First-principles data

| Compound | Case | Functional | Remark | Result |
|---|---|---|---|---|
| amorphous In-Zn-O with In:Zn = 1:3 | O atom (bonded to 1 In and 3 Zn; to 1 In and 2 Zn without the defect; 3.13 Å from the defect) at an O vacancy holding one H (charge -1; as H on metal; the missing O was bonded to 4 Zn; nearest metals Zn at 1.3 Å, Zn at 1.7 Å, Zn at 1.7 Å, Zn at 2.8 Å and In at 3.3 Å) | DFT (r2SCAN) | not checked against measurements; a learned potential made the glass; it may ionize in a larger cell; metals trap two of the electrons, and in HSE06 such forms are almost never as stable as charge +1; includes a lasting rearrangement of the glass; without the cell's charged background, about 0.2 eV higher per unit of positive charge; with the core hole its sign may differ | initial-state contribution to the O 1s binding energy shift from the average over O atoms in the defect-free film 0.05 eV; O 1s BE shift (initial state only, same atom, defective minus pristine) 0.31 eV |
| amorphous In-Ga-O with In:Ga = 1:1 | O atom (bonded to 2 In and 1 Ga; 2.99 Å from the defect) at an O vacancy holding one H (charge +1; as H on metal; the missing O was bonded to 2 In and 1 Ga; nearest metals In at 1.8 Å, In at 2.0 Å, Ga at 2.8 Å, In at 3.6 Å and Ga at 3.7 Å) | DFT (r2SCAN) | not checked against measurements; a learned potential made the glass; includes a lasting rearrangement of the glass; without the cell's charged background, about 0.2 eV higher per unit of positive charge; with the core hole its sign may differ | initial-state contribution to the O 1s binding energy shift from the average over O atoms in the defect-free film 0.03 eV; O 1s BE shift (initial state only, same atom, defective minus pristine) -0.08 eV |
| a-InGaZnO$_{4}$ (cooling rate 270 K/ps) | O atom (neighbours Ga at 1.86 Å (which has 5 O), Ga at 1.86 Å (3 O), Ga at 2.16 Å (5 O); 3.13 Å from the defect) at an O vacancy (charge 0; the missing O was bonded to 1 In and 2 Ga; nearest metals Ga at 1.4 Å, Ga at 1.5 Å, In at 2.3 Å, In at 3.3 Å and In at 3.7 Å) | DFT (r2SCAN) | not checked against measurements; a learned potential made the glass; includes a lasting rearrangement of the glass; with the core hole its sign may differ | initial-state contribution to the O 1s binding energy shift from the average over O atoms in the defect-free film 0.11 eV; O 1s BE shift (initial state only, same atom, defective minus pristine) 0.77 eV |
| amorphous In-Ga-Zn oxide (In:Ga:Zn = 1:1:4) | O atom (bonded to 4 Zn; to 1 In and 3 Zn without the defect; 3.00 Å from the defect) at an O vacancy holding one H (charge -1; as H on metal; the missing O was bonded to 1 Ga and 3 Zn; nearest metals Ga at 1.7 Å, Zn at 2.0 Å, Zn at 2.5 Å, Zn at 2.6 Å and Zn at 3.3 Å) | DFT (r2SCAN) | not checked against measurements; a learned potential made the glass; it may ionize in a larger cell; metals trap two of the electrons, and in HSE06 such forms are almost never as stable as charge +1; includes a lasting rearrangement of the glass; without the cell's charged background, about 0.2 eV higher per unit of positive charge; with the core hole its sign may differ | initial-state contribution to the O 1s binding energy shift from the average over O atoms in the defect-free film 0.11 eV; O 1s BE shift (initial state only, same atom, defective minus pristine) 0.33 eV |
| amorphous In-Ga-Zn-O (In:Ga:Zn = 1:3:6) | O atom (bonded to 1 Ga and 3 Zn; to 1 Ga and 2 Zn without the defect; 2.94 Å from the defect) at interstitial H (charge -1; as a hydroxyl; nearest metals Zn at 2.4 Å, Zn at 2.4 Å, Zn at 2.6 Å, Ga at 2.7 Å and Ga at 2.8 Å) | DFT (r2SCAN) | not checked against measurements; a learned potential made the glass; metals trap two of the electrons, and in HSE06 such forms are almost never as stable as charge +1; includes a lasting rearrangement of the glass; without the cell's charged background, about 0.2 eV higher per unit of positive charge; with the core hole its sign may differ | initial-state contribution to the O 1s binding energy shift from the average over O atoms in the defect-free film -0.47 eV; O 1s BE shift (initial state only, same atom, defective minus pristine) -0.25 eV |
| amorphous In-Ga-Zn-O (In:Ga:Zn = 3:1:2) | O atom (bonded to 2 In and 1 Zn; to 2 In and 2 Zn without the defect; 2.88 Å from the defect) at an O vacancy holding two H (charge 0; as two H on metals; the missing O was bonded to 2 In and 1 Ga; nearest metals In at 1.8 Å, Ga at 2.1 Å, In at 2.4 Å, Ga at 3.1 Å and Zn at 3.4 Å) | DFT (r2SCAN) | not checked against measurements; a learned potential made the glass; includes a lasting rearrangement of the glass; with the core hole its sign may differ | initial-state contribution to the O 1s binding energy shift from the average over O atoms in the defect-free film -0.30 eV; O 1s BE shift (initial state only, same atom, defective minus pristine) -0.29 eV |
| amorphous In-Ga-Zn-O (In:Ga:Zn = 10:1:1) | O atom (bonded to 3 In and 1 Ga; 2.96 Å from the defect) at interstitial H (charge -1; as a hydroxyl; nearest metals In at 2.6 Å, Ga at 2.6 Å, Ga at 2.8 Å, In at 2.8 Å and In at 3.1 Å) | DFT (r2SCAN) | not checked against measurements; a learned potential made the glass; it may ionize in a larger cell; metals trap two of the electrons, and in HSE06 such forms are almost never as stable as charge +1; includes a lasting rearrangement of the glass; without the cell's charged background, about 0.2 eV higher per unit of positive charge; with the core hole its sign may differ | initial-state contribution to the O 1s binding energy shift from the average over O atoms in the defect-free film 0.38 eV; O 1s BE shift (initial state only, same atom, defective minus pristine) 0.07 eV |
| amorphous In-Ga-Zn-O (In:Ga:Zn = 2:2:1) | O atom (bonded to 1 In, 1 Ga and 2 Zn; 2.63 Å from the defect) at interstitial H (charge -1; as H on metal; nearest metals In at 1.9 Å, In at 2.0 Å, In at 2.2 Å, Zn at 2.9 Å and Ga at 3.2 Å) | DFT (r2SCAN) | not checked against measurements; a learned potential made the glass; usually not the lowest form at this charge; without the cell's charged background, about 0.2 eV higher per unit of positive charge; with the core hole its sign may differ | initial-state contribution to the O 1s binding energy shift from the average over O atoms in the defect-free film 0.24 eV; O 1s BE shift (initial state only, same atom, defective minus pristine) -0.13 eV |
| amorphous In-Ga-Zn oxide (In:Ga:Zn = 5:1:6) | O vacancy (charge +2) | DFT (r2SCAN) | not checked against measurements; a learned potential made the glass; without the cell's charged background, about 0.2 eV higher per unit of positive charge; with the core hole its sign may differ; some sites aren't minima in HSE06; some sites include a lasting rearrangement of the glass | initial-state ΔE$_{B}$(O 1s) (mean for the defect's O neighbors within 4 Å, referenced to the same atoms in the defect-free cell, averaged over 16 sites) 0.15 eV; ΔBE(O 1s) (initial state, with defect minus without for the same atoms, mean over O at r ≤ 4 Å from the defect, min over 16 sites) -0.19 eV; defect-induced change in the average initial-state 1s binding energy of the same oxygen atoms within 4 Å of the defect (maximum across 16 sites) 0.40 eV |
| amorphous In-Zn oxide (In:Zn = 1:1) | O atom (bonded to 3 In; 3.77 Å from the defect) at an O vacancy (charge +2; the missing O was bonded to 4 In; nearest metals In at 2.3 Å, In at 2.3 Å, In at 2.3 Å, In at 2.5 Å and In at 3.3 Å) | DFT (r2SCAN) | not checked against measurements; a learned potential made the glass; the structure isn't a minimum in HSE06; includes a lasting rearrangement of the glass; without the cell's charged background, about 0.2 eV higher per unit of positive charge; with the core hole its sign may differ | initial-state contribution to the O 1s binding energy shift from the average over O atoms in the defect-free film -0.49 eV; O 1s BE shift (initial state only, same atom, defective minus pristine) -0.06 eV |
| amorphous In2O3 | O atom (bonded to 3 In; 2.87 Å from the defect) at an O vacancy (charge +2; the missing O was bonded to 3 In; nearest metals In at 2.2 Å, In at 2.4 Å, In at 2.6 Å, In at 3.2 Å and In at 3.6 Å) | DFT (r2SCAN) | not checked against measurements; a learned potential made the glass; without the cell's charged background, about 0.2 eV higher per unit of positive charge; with the core hole its sign may differ | initial-state contribution to the O 1s binding energy shift from the average over O atoms in the defect-free film -0.12 eV; O 1s BE shift (initial state only, same atom, defective minus pristine) 0.02 eV |
| amorphous In-Ga oxide (In:Ga = 3:1) | O atom (bonded to 3 In; 3.22 Å from the defect) at interstitial H (charge -1; as a hydroxyl; nearest metals In at 2.4 Å, In at 2.5 Å, In at 2.6 Å, Ga at 2.9 Å and In at 2.9 Å) | DFT (r2SCAN) | not checked against measurements; a learned potential made the glass; it may ionize in a larger cell; metals trap two of the electrons, and in HSE06 such forms are almost never as stable as charge +1; without the cell's charged background, about 0.2 eV higher per unit of positive charge; with the core hole its sign may differ | initial-state contribution to the O 1s binding energy shift from the average over O atoms in the defect-free film -0.05 eV; O 1s BE shift (initial state only, same atom, defective minus pristine) -0.05 eV |
| amorphous In-Ga-Zn-O (In:Ga:Zn = 1:1:2) | O atom (bonded to 2 In and 1 Ga; 3.79 Å from the defect) at interstitial H (charge -1; as a hydroxyl; nearest metals Zn at 2.4 Å, Zn at 2.4 Å, Zn at 2.5 Å, Ga at 2.8 Å and In at 3.0 Å) | DFT (r2SCAN) | not checked against measurements; a learned potential made the glass; it may ionize in a larger cell; metals trap two of the electrons, and in HSE06 such forms are almost never as stable as charge +1; without the cell's charged background, about 0.2 eV higher per unit of positive charge; with the core hole its sign may differ | initial-state contribution to the O 1s binding energy shift from the average over O atoms in the defect-free film 0.21 eV; O 1s BE shift (initial state only, same atom, defective minus pristine) 0.03 eV |
| amorphous In-Ga-Zn oxide (In:Ga:Zn = 2:1:2) | O atom (bonded to 2 In and 1 Ga; 2.72 Å from the defect) at interstitial H (charge -1; as H on metal; nearest metals In at 1.9 Å, In at 2.0 Å, Zn at 3.1 Å, Zn at 3.2 Å and In at 3.3 Å) | DFT (r2SCAN) | not checked against measurements; a learned potential made the glass; the structure isn't a minimum in HSE06; usually not the lowest form at this charge; without the cell's charged background, about 0.2 eV higher per unit of positive charge; with the core hole its sign may differ | initial-state contribution to the O 1s binding energy shift from the average over O atoms in the defect-free film -0.41 eV; O 1s BE shift (initial state only, same atom, defective minus pristine) 0.10 eV |
| amorphous In-Ga-Zn-O (In:Ga:Zn = 4:2:3) | O atom (neighbours Zn at 1.96 Å (which has 4 O), Ga at 2.02 Å (3 O), Zn at 2.06 Å (4 O), In at 2.09 Å (6 O); 3.17 Å from the defect) at an O vacancy holding one H (charge -1; as H on metal; the missing O was bonded to 1 In, 1 Ga and 1 Zn; nearest metals Ga at 1.4 Å, In at 1.8 Å, Zn at 2.2 Å, In at 3.2 Å and Zn at 3.3 Å) | DFT (r2SCAN) | not checked against measurements; a learned potential made the glass; it may ionize in a larger cell; metals trap two of the electrons, and in HSE06 such forms are almost never as stable as charge +1; without the cell's charged background, about 0.2 eV higher per unit of positive charge; with the core hole its sign may differ | initial-state contribution to the O 1s binding energy shift from the average over O atoms in the defect-free film 0.00 eV; O 1s BE shift (initial state only, same atom, defective minus pristine) -0.47 eV |
| amorphous Ga-Zn-O with Ga:Zn = 1:5 | O atom (bonded to 4 Zn; 3.16 Å from the defect) at an O vacancy (charge 0; the missing O was bonded to 1 Ga and 2 Zn; nearest metals Ga at 1.6 Å, Zn at 1.6 Å, Zn at 1.7 Å, Zn at 3.2 Å and Ga at 3.3 Å) | DFT (r2SCAN) | not checked against measurements; a learned potential made the glass; with the core hole its sign may differ | initial-state contribution to the O 1s binding energy shift from the average over O atoms in the defect-free film -0.30 eV; O 1s BE shift (initial state only, same atom, defective minus pristine) -0.01 eV |
| amorphous In-Ga-Zn oxide (In:Ga:Zn = 1:2:1) | O atom (neighbours Ga at 1.84 Å (which has 4 O), Ga at 1.89 Å (4 O), In at 2.17 Å (5 O); 2.66 Å from the defect) at an O vacancy (charge 0; the missing O was bonded to 3 Ga; nearest metals Ga at 1.6 Å, Ga at 1.6 Å, Ga at 2.4 Å, Ga at 3.2 Å and Zn at 3.4 Å) | DFT (r2SCAN) | not checked against measurements; a learned potential made the glass; with the core hole its sign may differ | initial-state contribution to the O 1s binding energy shift from the average over O atoms in the defect-free film 0.60 eV; O 1s BE shift (initial state only, same atom, defective minus pristine) 0.37 eV |
| amorphous In-Ga-Zn-O (In:Ga:Zn = 3:1:1) | O atom (neighbours Ga at 1.92 Å (which has 4 O), Ga at 1.97 Å (5 O), In at 2.20 Å (6 O), In at 2.26 Å (5 O); 2.93 Å from the defect) at interstitial H (charge -1; as H on metal; nearest metals In at 1.9 Å, In at 1.9 Å, Ga at 2.7 Å, Zn at 3.0 Å and Zn at 3.0 Å) | DFT (r2SCAN) | not checked against measurements; a learned potential made the glass; usually not the lowest form at this charge; includes a lasting rearrangement of the glass; without the cell's charged background, about 0.2 eV higher per unit of positive charge; with the core hole its sign may differ | initial-state contribution to the O 1s binding energy shift from the average over O atoms in the defect-free film 0.65 eV; O 1s BE shift (initial state only, same atom, defective minus pristine) 0.44 eV |
| amorphous In-Ga-Zn-O (In:Ga:Zn = 1:3:2) | O atom (bonded to 2 Ga and 1 Zn; 3.12 Å from the defect) at an O vacancy (charge 0; the missing O was bonded to 1 In, 1 Ga and 1 Zn; nearest metals Zn at 1.5 Å, Ga at 1.6 Å, In at 2.5 Å, Ga at 3.1 Å and Ga at 3.1 Å) | DFT (r2SCAN) | not checked against measurements; a learned potential made the glass; with the core hole its sign may differ | initial-state contribution to the O 1s binding energy shift from the average over O atoms in the defect-free film -0.21 eV; O 1s BE shift (initial state only, same atom, defective minus pristine) 0.06 eV |
| amorphous In-Ga-Zn oxide (In:Ga:Zn = 2:1:3) | O atom (bonded to 4 In; 2.52 Å from the defect) at an O vacancy (charge 0; the missing O was bonded to 2 In, 1 Ga and 1 Zn; nearest metals Ga at 1.7 Å, In at 2.1 Å, In at 2.4 Å, Zn at 2.7 Å and Zn at 2.9 Å) | DFT (r2SCAN) | not checked against measurements; a learned potential made the glass; it may ionize in a larger cell; with the core hole its sign may differ | initial-state contribution to the O 1s binding energy shift from the average over O atoms in the defect-free film -0.15 eV; O 1s BE shift (initial state only, same atom, defective minus pristine) 0.33 eV |
| amorphous In-Zn-O with In:Zn = 1:5 | O atom (bonded to 1 In and 3 Zn; 2.60 Å from the defect) at interstitial H (charge -1; as a hydroxyl; nearest metals Zn at 2.3 Å, Zn at 2.3 Å, In at 2.5 Å, Zn at 2.6 Å and Zn at 2.6 Å) | DFT (r2SCAN) | not checked against measurements; a learned potential made the glass; it may ionize in a larger cell; metals trap two of the electrons, and in HSE06 such forms are almost never as stable as charge +1; includes a lasting rearrangement of the glass; without the cell's charged background, about 0.2 eV higher per unit of positive charge; with the core hole its sign may differ | initial-state contribution to the O 1s binding energy shift from the average over O atoms in the defect-free film 0.02 eV; O 1s BE shift (initial state only, same atom, defective minus pristine) -0.09 eV |
| amorphous Ga-Zn-O with Ga:Zn = 5:1 | O atom (bonded to 3 Ga; 3.42 Å from the defect) at interstitial H (charge +1; as a hydroxyl; nearest metals Zn at 2.4 Å, Ga at 2.6 Å, Ga at 2.6 Å, Zn at 2.8 Å and Zn at 2.8 Å) | DFT (r2SCAN) | not checked against measurements; a learned potential made the glass; without the cell's charged background, about 0.2 eV higher per unit of positive charge; with the core hole its sign may differ | initial-state contribution to the O 1s binding energy shift from the average over O atoms in the defect-free film -0.35 eV; O 1s BE shift (initial state only, same atom, defective minus pristine) 0.12 eV |
| glassy Ga$_{2}$O$_{3}$ | O atom (bonded to 4 Ga; 2.77 Å from the defect) at interstitial H (charge -1; as a hydroxyl; nearest metals Ga at 2.5 Å, Ga at 2.5 Å, Ga at 2.6 Å, Ga at 2.7 Å and Ga at 2.7 Å) | DFT (r2SCAN) | not checked against measurements; a learned potential made the glass; metals trap two of the electrons, and in HSE06 such forms are almost never as stable as charge +1; includes a lasting rearrangement of the glass; without the cell's charged background, about 0.2 eV higher per unit of positive charge; with the core hole its sign may differ | initial-state contribution to the O 1s binding energy shift from the average over O atoms in the defect-free film -0.06 eV; O 1s BE shift (initial state only, same atom, defective minus pristine) -0.10 eV |
| amorphous In-Ga-O with In:Ga = 2:1 | O atom (bonded to 3 In and 1 Ga; 2.44 Å from the defect) at interstitial H (charge +1; as a hydroxyl; nearest metals In at 2.5 Å, In at 2.6 Å, Ga at 2.6 Å, In at 2.6 Å and In at 2.7 Å) | DFT (r2SCAN) | not checked against measurements; a learned potential made the glass; without the cell's charged background, about 0.2 eV higher per unit of positive charge; with the core hole its sign may differ | initial-state contribution to the O 1s binding energy shift from the average over O atoms in the defect-free film 0.14 eV; O 1s BE shift (initial state only, same atom, defective minus pristine) 0.08 eV |